YSc2InN4 (I4/mmm) by SevenNet-l3i5 (machine-learned potential) -> lowest optical phonon at the zone centre (negative if imaginary) 155.6 cm⁻¹
ScTiO3 (R-3c) by SevenNet-l3i5 (machine-learned potential) -> lowest optical phonon at the zone centre (negative if imaginary) -228.4 cm⁻¹
B2 AlPd (Pm-3m), -0.8% uniaxial strain along [110] by GGA-PBEsol -> lowest optical phonon at the zone centre (negative if imaginary) 235.0 cm⁻¹
In2GeSnO7 (Cm) by MACE-MPA-0 (machine-learned potential) -> lowest optical phonon at the zone centre (negative if imaginary) 74.72 cm⁻¹
GeSi5 (Imm2), +3% uniaxial strain along [001] by CHGNet 0.3.0 (machine-learned potential) -> lowest optical phonon at the zone centre (negative if imaginary) 93.73 cm⁻¹
Ga4AlNAs4 (I-4m2) by SevenNet-l3i5 (machine-learned potential) -> lowest optical phonon at the zone centre (negative if imaginary) 50.48 cm⁻¹
Ta3Nb2C5 (Cm) by MACE-MPA-0 (machine-learned potential) -> lowest optical phonon at the zone centre (negative if imaginary) 104.4 cm⁻¹
RuPt2Ni (P4/mmm), -2.4% uniaxial strain along [110] by GGA-PBEsol -> lowest optical phonon at the zone centre (negative if imaginary) 111.4 cm⁻¹
TiTaCoAl5 (P4/mmm) by GGA-PBE -> lowest optical phonon at the zone centre (negative if imaginary) 51.26 cm⁻¹
L12 FePd3 (Pm-3m) by GGA-PBE -> lowest optical phonon at the zone centre (negative if imaginary) 124.8 cm⁻¹
Pb2F2ClBr (P4mm), -1.5% uniaxial strain along [100] by GGA-PBE -> lowest optical phonon at the zone centre (negative if imaginary) 26.58 cm⁻¹, mean electronic relative permittivity 4.757, long-wavelength refractive index (mean over directions) 2.181
Rb2NaFeF6 (Fm-3m) by GGA-PBE -> lowest optical phonon at the zone centre (negative if imaginary) 66.87 cm⁻¹